DFT results

* Sr5Sn3 (Fmmm), Sn(i)⁰ defect, 32-atom simulation cell, Sn-rich chemical potentials: r2SCAN+D3(BJ) energy of formation 0.40 eV
* Y3CuAl5 (P-62m): DFT-r2SCAN volume 20.3 Å³ per atom
* ZrNb2C2, (100) film, about 10 Å thick (on the ordered crystal's own axes), with B for the outermost C: DFT-r2SCAN electronic density of states near the Fermi level (within about 0.2 eV) 0.490 states/eV per atom
* Ca3Ag2Zn2P4 (P-3m1), La(Ca) defect (next to 3 Ag, 6 P and 3 Zn), site fraction 1/9: vdW-DF-cx (remark: doubtful: it includes the strain energy of another functional's geometry) ΔE_sub 0.10 eV
* (100)-oriented Hf5TiN5 surface (C2/m), 4.7-Å-thick slab: DFT-r2SCAN electronic density of states near the Fermi level (within about 0.2 eV) 0.576 states/eV per atom
* alpha-VIr (Cmmm), (100) surface, 5.8 Å film: DFT-HSE06 (remark: doubtful: it includes the strain energy of another functional's geometry) surface formation energy 3.47 J/m²
* ordered Li2BaCd2Si0.5Ge1.5 (Cm): DFT-r2SCAN (remark: doubtful: it includes the strain energy of another functional's geometry) ΔE_mix vs. R-3m Li2BaCd2Ge2 and R-3m Li2BaCd2Si2 0.406 meV/atom
* Fe3Pt, (100) slab, approximately 7 Å thick, with Mn on the outermost Fe sites: DFT-HSE06 E_vac − EF 3.93 eV
* ordered Mg0.125Zn0.875O (C2), V(Zn)⁰ defect (site 2 of 4), 32-atom simulation cell: DFT-r2SCAN average outward displacement of the defect's nearest neighbors 0.203 Å, max. displacement of host atoms 0.234 Å
* (100)-oriented Hf2ZrNbN4 surface (I-4m2), 9.0-Å-thick slab: DFT-PBEsol electronic density of states near the Fermi level (within about 0.2 eV) 0.409 states/eV per atom
* BaHfAs2O8 (P-3), Ge(As) defect, site fraction 1/6: DFT-r2SCAN total spin magnetic moment of the cell 1 Bohr magnetons, maximum site-projected spin moment 0.500 Bohr magnetons
* delafossite ScCuO2 (R-3m), (11-20) surface, 6.4 Å film: DFT-PBEsol electron affinity 2.05 eV
* ordered CsTiTe1.5Se0.5 (P1): DFT-r2SCAN magnetic moment 0.25 μB/atom
* BaCoRhGe2 (I-4m2): PET-OMat-S (machine-learned potential) compression modulus 61 GPa
* Mg3Zn4O7 (C2), Cl(O) defect (site 3 of 4), site fraction 1/14: DFT-PBEsol ΔE_sub 2.81 eV
* (110)-oriented ScHfIrCu surface (F-43m), 4.5-Å-thick slab: DFT-r2SCAN surface formation energy 1.54 J/m²
* V4SnC2Se (P-6m2): SOGGA electronic density of states near the Fermi level (within about 0.2 eV) 0.703 states/eV per atom
* (100)-oriented ordered AlP0.25As0.5Sb0.25 surface (I-42m), 5.7-Å-thick slab: DFT (LDA) electron affinity 5.22 eV
* (110)-oriented Co4NiAl5 surface (P4/mmm), 6.0-Å-thick slab: DFT-r2SCAN mean nearest-neighbor separation 2.415 Å, distance between the top and bottom atomic planes of the slab 4.219 Å, minimum interatomic distance 2.369 Å
* TiTa2Ge6 (C222): DFT-r2SCAN unit cell dimension a 4.937 Å, lattice parameter b 8.575 Å, unit-cell parameter c 6.760 Å, theoretical density 9.814 g cm⁻³, mean nearest-neighbor separation 2.654 Å, minimum interatomic distance 2.645 Å
* Ti3Se4 (P6_3/m), Ga(Ti) defect, 16.7% Ga doping: DFT-r2SCAN unit-cell parameter c 3.626 Å, average nearest-neighbor distance at the 6-coordinate dopant site 2.777 Å, relative variation of the volume per atom 8.452 %
* Hf5NbRu4 (P4/mmm): PET-OMAD-S (machine-learned potential) G_VRH 81.25 GPa, modulus of elasticity (Hill average) 210.5 GPa, elastic tensor component C11 318.8 GPa, elastic tensor component C12 111.6 GPa, elastic tensor component C13 99.96 GPa, elastic tensor component C33 285.0 GPa
* Mg2ScCd (I4/mmm): DFT-PBEsol electronic density of states near the Fermi level (within about 0.4 eV) 0.534 states/eV per atom
* In2GaP2As (Pm), V(In)⁰ defect (site 1 of 4), 24-atom simulation cell: BEEF-vdW (remark: doubtful: the moment doesn't fit the electron count, so bands are partly filled on this k-mesh) total spin magnetic moment of the cell 0.688 Bohr magnetons, maximum site-projected spin moment 0.247 Bohr magnetons
* Y7Au2Te2 (Imm2), Al(Au) defect, site fraction 1/6: BLYP (remark: doubtful: it includes the strain energy of another functional's geometry) ΔE_sub 1.06 eV
* CaCu2Al2 (I4/mmm), V(Cu)⁰ defect (4-fold site), 30-atom simulation cell: DFT-r2SCAN average outward displacement of the defect's nearest neighbors -0.425 Å, max. displacement of host atoms 0.453 Å
* Sc4Pd4SnPb (P4/m): DFT-HSE06 theoretical bandgap 0.00 eV
* ordered Pb2SnSe1.5Te1.5 (P1): DFT-r2SCAN theoretical largest energy gap near the Fermi level 0.528 eV, theoretical occupied-unoccupied gap 0.528 eV
* Ag2GaAlSe4 (I-4), Sn substituting for Al, 1 in 4: DFT-PBEsol ΔE_sub 1.86 eV
* Sc6Sb3AsSe2 (C2/m): DFT-HSE06 electronic density of states near the Fermi level (within about 0.4 eV) 0.303 states/eV per atom
* Sn2TiO4 (P42/mbc), Ir substituting for Sn, 1 in 8: DFT-r2SCAN total spin magnetic moment of the cell 1 Bohr magnetons, maximum site-projected spin moment 0.551 Bohr magnetons
* (010)-oriented ordered Hf0.5Zr1.5N surface (Amm2), 7.6-Å-thick slab: DFT-HSE06 theoretical bandgap 0.00 eV